DFT results

Calculations on a Ga atom (bonded to 4 O; 3.25 Å from the defect) at an O vacancy (charge 0; the missing O was bonded to 1 Ga and 3 Zn; nearest metals Zn at 1.6 Å, Ga at 1.6 Å, Zn at 1.8 Å, Ga at 3.0 Å and Zn at 3.0 Å) in amorphous Ga-Zn-O with Ga:Zn = 1:1 with DFT-r2SCAN (remark: such values missed their lab check; a learned potential made the glass) yield a quadrupole coupling C_Q of ⁷¹Ga of 11.1 MHz and a field-gradient asymmetry η of 0.85.